Calculated properties

With HSE06 hybrid DFT, we obtain for a C atom (bonded to 1 H at 1.09 Å and 3 Si at 1.86 Å; bonded to the added H; 2.2 Å into the 4H-SiC from the interface) at a Si vacancy with added 2 H (charge -2; 2.2 Å into the 4H-SiC from the interface) in a stack of 4H-SiC(11-20)/SiO2 interface structure (remark: one small model of the interface) a ground-state C partial charge from intrinsic atomic orbitals of -1.02 e.
With r2SCAN+rVV10, we obtain for the reaction Nb-O + HF → Nb-F + H-O of one molecule with one Nb-O bond in Nb2O5 (amorphous) (transition-state structure, one representative bond of initial length 1.9 Å between the attacked Nb (bound to 6 O) and the departing O (bound to 3 Nb, at 106° and 131° to the bond)) (remark: a learned potential made the glass; the attacked bond doesn't fully break) a partial charge of the attacked niobium from Bader analysis of 2.84 e, a leaving O Bader charge of -1.28 e, a Bader charge on the F atom of the molecule of -0.74 e and a q_Bader(transferred H) of 0.67 e.
With DLPNO-CCSD(T)/CBS//B3LYP-D4 plus ωB97M-V/SMD solvation, we obtain for Si-H bond cleavage in Si(SiH3)3-H (Si cluster model) by aqueous F⁻ (with 4 extra explicit water molecules and 1 M etchant, via an associative route) (remark: this method missed its lab check) a G_rel of the reactant complex (RC) at 25 °C, with the infinitely separated reactants set to zero of 31.5 kJ mol⁻¹, a relative Gibbs energy of TS1 (Si-F formation, 25 °C, separated reactants taken as zero) of 69.8 kJ mol⁻¹, a Gibbs energy of the addition intermediate at 25 °C measured from the isolated reactants of 64.4 kJ mol⁻¹, a Gibbs free energy of TS2 (Si–H bond cleavage with H transfer) relative to the separated reactants at 25 °C of 131.4 kJ mol⁻¹ and a free energy of the product complex with respect to the isolated reactants at 25 °C of 14.0 kJ mol⁻¹.
Calculations on Pd on Hf's site in monoclinic HfO2 (P21/c) (charge -3, spin 1/2, about C1 symmetry, nucleus: O with 4 Hf at 2.08 to 2.32 Å, 4.56 Å from the atom with the most spin) with HSE06 hybrid DFT yield a ¹⁷O principal hyperfine coupling constant (smallest in magnitude) of -2.73 MHz, an oxygen-17 hyperfine interaction tensor eigenvalue with the middle absolute value of -2.75 MHz, a ¹⁷O HFC principal value Aii (greatest in magnitude) of -5.21 MHz and a core contribution to the ¹⁷O Fermi contact term of 0.54 MHz.
Calculations on SiHCl3* → SiHCl2* + Cl* on Si/Ti-terminated Ti5Si3(0001) with optB88-vdW//rev-vdW-DF2 (remark: the same calculation in rev-vdW-DF2 missed its lab check; the program warned about an electronic state; the saddle has no imaginary mode on a rigid slab; the barrier may be too low, as DFT didn't follow the whole path; it probably has a faster way to split) yield an ETS − EIS, with the adsorbed reactant as initial state of 0.02 eV.
With r2SCAN molecular dynamics, we obtain for one impact of a neutral 75 eV Ar atom on Si(100)-(2×1), with one Cl on each dimer atom (incident along the normal, aimed at a point 0.1 Å from the highest Si atom, on a line that passes 0.75 Å from Cl 1.9 Å above the top and 0.10 Å from Si at the top, slab at 0 K) (remark: one trajectory, not a mean) an Ar projectile depth at deepest penetration (from the topmost host atom, positive downward) of -0.34 Å, a minimum projectile–Cl distance along the trajectory of 1.35 Å, a minimum projectile–Si distance along the trajectory of 1.54 Å, a highest recoil energy among the slab's silicon atoms of 14.90 eV and a highest recoil energy among the slab's chlorine atoms of 37.91 eV.
Calculations on Ni migration by the interstitial mechanism in theta-Al2O3 (C2/m) (path: the lowest for long-range travel along one line, charge 0) with HSE06 hybrid DFT (remark: not checked against measurements) yield a lowest principal value of the elastic dipole difference, saddle point minus orientation-averaged ground state (positive = expansive) of -3.4 eV, a second-largest eigenvalue of the migration dipole tensor P_sad − ⟨Pgs⟩, ground state averaged over its orientations, positive sign for dilation of -1.6 eV and a maximum eigenvalue of the elastic dipole difference P_saddle − ⟨Pgs⟩, with ⟨ ⟩ the average over orientations (positive = expansive) of 1.5 eV.
Calculations on a Zn atom (bonded to 4 O; 3.35 Å from the defect) at interstitial H (charge -1; as a hydroxyl; nearest metals Zn at 2.5 Å, Ga at 2.5 Å, Zn at 2.6 Å, Ga at 2.7 Å and Zn at 2.8 Å) in amorphous In-Ga-Zn-O (In:Ga:Zn = 1:1:2) with r2SCAN meta-GGA (remark: such values missed their lab check; a learned potential made the glass; metals trap two of the electrons, and in HSE06 such forms are almost never as stable as charge +1; includes a lasting rearrangement of the glass) yield a ⁶⁷Zn quadrupolar coupling constant C_Q of -20.1 MHz and a ηQ of 0.65.
Calculations on a C_La center in hexagonal La2O3 (P-3m1, #164) (spin magnetic moments of 3 and 2 μB in charge states +4 and +3, respectively, metastable in charge state +3) with HSE06 hybrid DFT (remark: it has rearranged away from the named sites; the same atoms are lower as another defect; the spin is unsure; such energies were too low in their lab check) yield an Eem for electron capture at q = +4 (vertical, if radiative) of 3.71 eV.
With PBEsol ΔSCF on r2SCAN geometries, we obtain for a Re_Mo center in 2H-MoS2 (2H polytype, at the measured lattice, charge +1, atom: S with 1 Re at 2.38 Å and 2 Mo at 2.40 Å, 2.4 Å from the defect) (remark: such values missed their lab check, which had only other elements) an EB(S 2p) − EB(S 2p, perfect crystal) of 0.68 eV.
Calculations on the reaction Ru(C2H5)Cp(CO)2* + H* → RuCp(CO)2* + C2H6* on Ru(10-11) with RPBE//rev-vdW-DF2 (remark: the barrier may be far too high, as the path may not begin at the reactant's lowest pose) yield an E_act vs. separately adsorbed reactants of 1.46 eV.
Calculations on the mean spectrum of 8 random O atoms in a-InGaO (In:Ga = 1:5) (defect-free quenched configuration #3, spectral broadening 1 eV, measured ZnO peak used as the energy calibration standard) with LAK with a full core hole on r2SCAN geometries (remark: such values missed their lab check; a learned potential made the glass) yield an O K-edge absorption threshold (taken at a cross-section of 0.25 Mb) of 532.54 eV, an absorption-weighted mean photon energy ⟨E⟩ at the O K edge from 528 to 548 eV of 538.72 eV, an O K-edge NEXAFS peak position (1st of 2) of 534.5 eV and an energy of the 2nd of 2 peaks in the O K-edge XANES of 539.4 eV.
Calculations on the reaction Sn* + 4 F* + 4 SiI4(g) → Sn vacancy + SnI4(g) + 4 SiFI3(g) at a top Sn atom (originally bonded to 6 F) on SnF4 (001) (simulation cell with a 1.65 nm² cross-section parallel to the surface) with rev-vdW-DF2//r2SCAN+rVV10 (remark: r2SCAN+rVV10 missed its lab check on which materials etch) yield a ΔE_rxn per atom removed (overall reaction) of -1.28 eV.
With PBEsol ΔSCF on r2SCAN+rVV10 geometries, we obtain for a C atom (in C9H21O3Ti; bonded to 3 H and C; one of 6 alike) of the adsorbed product of the step O-H* + Ti(OiPr)4 → O-Ti(OiPr)3* + iPrOH on hydroxylated (010) face of beta-Ga2O3 bearing 5.8 terminal and 5.8 bridging OH groups per square nanometer (coverage 0.73 × 10¹⁴ cm⁻²) (remark: its lab check passed, but had no case like this; the product may have lower forms) an EB(C 1s) (adsorbate-free surface E_vac = 0, calibrated to one experimental line) of 289.79 eV.
With r2SCAN meta-GGA, we obtain for an O atom (neighbours Zn at 1.90 Å (which has 3 O), Zn at 2.02 Å (4 O), Zn at 2.09 Å (4 O), In at 2.24 Å (5 O); 2.25 Å from the defect) at an O vacancy holding one H (charge +1; as H on metal; the missing O was bonded to 4 Zn; nearest metals Zn at 1.9 Å, Zn at 2.0 Å, Zn at 2.1 Å, Zn at 2.1 Å and Zn at 3.5 Å) in a-InZnO (In:Zn = 1:5) (remark: such values missed their lab check; a learned potential made the glass; the sign means little, as η is near 1) an oxygen-17 quadrupolar coupling C_Q of 2.23 MHz and a ηQ of 0.85.
With r2SCAN with a full core hole, we obtain for an O atom (neighbours Ga at 1.86 Å (which has 4 O), Ga at 1.89 Å (4 O), In at 2.17 Å (6 O)) in amorphous In-Ga oxide (In:Ga = 1:2) (defect-free, quenched sample 7, 1 eV broadening, energy scale calibrated to ZnO's measured peak) (remark: such values missed their lab check; a learned potential made the glass) an O K-edge absorption threshold (taken at a cross-section of 0.25 Mb) of 532.64 eV, an absorption-weighted mean photon energy ⟨E⟩ at the O K edge from 528 to 548 eV of 538.61 eV, an O K-edge NEXAFS peak position (1st of 3) of 534.3 eV, an energy of the 2nd of 3 peaks in the O K-edge XANES of 537.2 eV and an energy of the 3rd of 3 absorption maxima at the oxygen K edge of 538.7 eV.